Simulation summary

When Hg2GeSiP4 [I-4] is calculated with GW (G₀W₀@r²SCAN), the calculated E_gap is 1.38 eV. We ran HSE06 on monoclinic NiAl2Cl8 [#15] and found that its calculated E_gap is 4.34 eV. We ran HSE06 on monoclinic CsLiSnO3 [#11] and found that its calculated E_gap is 4.10 eV. When tetragonal RbIn4Br5 [#87] is calculated with HSE06, the calculated E_gap is 2.26 eV. We ran r2SCAN on Cr12BP3 [P1] and found that its calculated E_gap is 0.00 eV. When rhombohedral CsBe2MoF8 [#148] is calculated with HSE06, the calculated E_gap is 4.68 eV. When monoclinic Na3AcNp2Te6 [#12] is calculated with HSE06, the calculated E_gap is 1.40 eV. When LaZnAl [C2/m] is calculated with r2SCAN, the calculated E_gap is 0.00 eV. We ran HSE06 on monoclinic BaLa2(Te3O8)(TeO3)2 [#15] and found that its calculated E_gap is 4.51 eV. When tetragonal Hf5N4 [#87] is calculated with HSE06, the calculated E_gap is 0.00 eV. We ran HSE06 on monoclinic ZnMnGe2O6 [#15] and found that its calculated E_gap is 2.71 eV. When orthorhombic KEr2CuS4 [#63] is calculated with HSE06 (remark: 4f levels left out), the calculated E_gap is 1.96 eV. When AgPdO2 [Pmna] is calculated with r2SCAN, the calculated E_gap is 0.12 eV. We ran r2SCAN on AgTa2O6 [P4/mmm] and found that its calculated E_gap is 0.00 eV. We ran r2SCAN on HfPd9Ga2 [P4/mmm] and found that its calculated E_gap is 0.00 eV. When rhombohedral C12H30N2O7 [#146] is calculated with HSE06, the calculated E_gap is 6.59 eV. We ran r²SCAN+rVV10 on tetragonal MnRhAsO [#129] and found that its calculated E_gap is 0.00 eV. When monoclinic Mn6OF11 [#5] is calculated with HSE06, the calculated E_gap is 1.30 eV. We ran HSE06 on orthorhombic Tl2Cu2TiTe4 [#21] and found that its calculated E_gap is 1.16 eV. We ran HSE06 on BaCaBiH [P4/nmm] and found that its calculated E_gap is 1.51 eV. When triclinic FeV(PO4)2 [#1] is calculated with HSE06, the calculated E_gap is 1.74 eV. We ran HSE06 on C7H9AgF4O4S2 [P-1] and found that its calculated E_gap is 4.28 eV. When rhombohedral ordered GeTe0.5Se0.5 [#160] is calculated with HSE06, the calculated E_gap is 0.45 eV. We ran HSE06 on rhombohedral Na3Ag3CoCl8 [#166] and found that its calculated E_gap is 3.91 eV.